[DLPNO-CCSD(T)/CBS//B3LYP-D4 plus ωB97M-V/SMD solvation with no outer waters and a literature proton hydration energy] loss of H⁺ from [Ga(C2O4)(H2O)4]⁺ to give [Ga(C2O4)(OH)(H2O)3] in water, ligand, in any protonation state: oxalate (remark: the same calculation in ωB97M-V/SMD missed its lab check; the method's mean absolute error on like measurements is 4.4 log units): pK_a at 25 °C = 0.1
[HSE06-D3(BJ)//r²SCAN+rVV10 with a CCSD(T) cluster correction] Si(100)-(2×1), with one OH and one H on each dimer, and every OH on the same side of the row, reaction O-H* + SiH2Cl2 → O-SiH2Cl* + HCl (first ligand exchange), 1.18 nm² cell (remark: r2SCAN+rVV10 missed its lab check on barriers): activation energy E_a measured from the adsorbed state = 0.55 eV, E_TS relative to the separated reactants = 0.01 eV, reverse activation energy relative to the adsorbed products = 0.77 eV, overall barrier E_b (biggest climb from any state to a downstream state, up to and including desorption) = 0.55 eV
[CCSD(T)//ωB97X-D3(BJ)] gas-phase dissociative electron attachment e⁻ + GeH3(iBu) → GeH2(iBu) + H⁻ (remark: not checked against measurements): thermochemical threshold E_th(0 K) = 2.88 eV
[r2SCAN meta-GGA] Al-site P at the commensurate NiAl(110)/3C-SiC(111) heterointerface, Si-terminated on the SiC side, one impurity atom per 1.16 nm², near-coincidence match of 10:14 surface cells, in-plane rotation 10.9°, misfit accommodated by straining SiC 1.4% and -0.6% (remark: this method missed its lab check; an idealized interface, with no sites tried inside the SiC; includes a transfer of charge that parted faces wouldn't have): ΔW_sep per solute atom (Rice-Wang), solute on the SiC fracture surface, negative for embrittlement = 0.64 eV, change in ideal work of separation per unit area on solute segregation, solute remaining on the SiC surface = 0.09 J/m2
[r²SCAN-D4//ωB97X-D3(BJ)] gas-phase oxidative addition Rh(C2H4)Cp + CH3CH2I → Rh(C2H4)(C2H5)CpI (remark: the same calculation in ωB97M-V missed its lab check on transition metals' reaction enthalpies): enthalpy of reaction at 298 K = -164.8 kJ mol⁻¹
[r²SCAN+rVV10] vitreous Si4O5N2, one Ar atom, bottleneck geometry for a single cell: centre to nearest atom of the empty glass 1.83 Å, ring composition 8 Si, 4 N and 4 O, shortest guest–glass separation Ar···O 2.45 Å (remark: not checked against measurements; a learned potential made the glass): activation energy for permeation, from the gas phase to the top of the easiest path through the glass = 2.98 eV, activation energy for diffusion, from the most stable site to the top of the easiest path through the glass = 3.01 eV, permeation-barrier zero-point correction ΔE_ZPE = 0.03 eV
[a mean-field microkinetic model on optB88-vdW//rev-vdW-DF2 (worse than guessing on published processes)] Ir(acac)(CO)2/H2O thermal ALD process for Ir on Ir(111), doses: 10 Pa for 2 s then 100 Pa for 10 s, with 5 s purges, acac: acetylacetonate (remark: this model missed its lab check; the model has no sink for the precursor's carbon, so any that stays limits growth): lower bound of the atomic layer deposition temperature window, scanned over 50–400 °C = 225 °C
[r²SCAN+rVV10] amorphous HfO2 with 6.7 OH/nm², inhibitor layer of methanesulfonic acid (bound by MeSO3H + OH* → CH3SO3* + H2O), 1.19 nm² supercell, coverage of 0.8 molecules/nm² (remark: one patch of a glass that a learned potential made): highest occupied level of the slab relative to vacuum = -5.42 eV, E_CBM − E_vac of the slab = -1.14 eV
[ωB97M-V/C-PCM//B3LYP-D4] the aqueous cleavage of the Si-O bond of Si(OSiH3)2(CH3)-OSiH3 (a cluster model of a low-k organosilicate) by H2PO4⁻, 3 further explicit waters, etchant at 1 mol/L, associative path (remark: this method missed its lab check): Gibbs free energy of the reactant complex relative to the separated reactants at 25 °C = 34.5 kJ mol⁻¹, first transition-state free energy referenced to the reactants at infinite separation (silicon–oxygen bond formation, 25 °C) = 62.1 kJ mol⁻¹, ΔG(INT) vs. separated reactants (adduct, 25 °C) = 47.4 kJ mol⁻¹, ΔG(TS2, Si–O cleavage + H transfer) vs. separated reactants at 25 °C = 66.9 kJ mol⁻¹, free energy of the product complex with respect to the isolated reactants at 25 °C = 22.9 kJ mol⁻¹
[r²SCAN on HSE06 geometries] α-Al2O3 in R-3c, Fe on Al's site, charge -2, spin 3/2, about C3 symmetry, nucleus: Al with 6 O at 1.83 to 1.99 Å, 3.38 Å from the atom with the most spin, mean of 3 alike (remark: the isotropic part lacks core polarization): isotropic ²⁷Al HFCC = 0.40 MHz, ²⁷Al dipolar hyperfine coupling b (A_∥ = a_iso + 2b) = 0.53 MHz
[LAK on r²SCAN geometries] amorphous mixed oxide of indium, gallium and zinc in the atomic proportions 1:2:1, In atom (bonded to 5 O; 2.83 Å from the defect) at interstitial H (charge -1; as H on metal; nearest metals Ga at 1.5 Å, Ga at 2.7 Å, In at 2.8 Å, Ga at 3.0 Å and Ga at 3.0 Å) (remark: such values missed their lab check, which had only other elements; a learned potential made the glass; usually not the lowest form at this charge; includes a lasting rearrangement of the glass): ¹¹⁵In quadrupolar coupling constant C_Q = -232 MHz
[DFT (PBEsol)] Mo in Im-3m, interstitial Mo, Mo-Mo dumbbell on Mo's site, oriented about ⟨22-1⟩ (remark: not checked against measurements): energy of formation = 7.62 eV